First-principles data

Formula & Symmetry & Case & Method & Remark & Result \\
\hline
Mg3PdAl3Sn2 & P-62m & - & vdW-DF3-opt2 & - & DOS near EF (about ±0.4 eV) 0.290 states/eV per atom \\
CuAlSTe & Cc & Se_Te center, 1/10 substitution & MACE-MPA-0 (machine-learned potential) & - & substitutional energy -0.53 eV \\
W3S5Te & Cm & - & rev-vdW-DF2 & - & E_f -0.80 eV atom⁻¹ \\
La2Pt3MnSi4 & P-4m2 & - & HSE06 & - & net magnetization 0.41 μB per atom \\
Ni8Ga2Sb(001) surface & C2/m & 5.5 Å thick & PBEsol & - & DOS near EF (about ±0.2 eV) 1.094 states/eV per atom \\
BiTeO4 & P1 & I_Te center (3-fold site), 1/8 substitution & OFR2 & doubtful & total magnetic moment per cell 0.333 μ_B; maximum spin magnetic moment on a single atom 0.067 μ_B \\
In5Ga2As2Sb5 & R3m & neutral Sb-on-In antisite (site 3 of 5), 42-atom cell & HSE06 & - & DOS near EF (about ±0.4 eV) 0.075 states/eV per atom \\
Ta2NbCN2 & P3m1 & (11-20) surface, 8.9 Å film & HSE06 & doubtful: it includes the strain energy of another functional's geometry & surface formation energy 3.08 J/m² \\